HISS gives PtCoZr₂Si₂ (space group C2/m) a calculated band gap of 0.00 eV.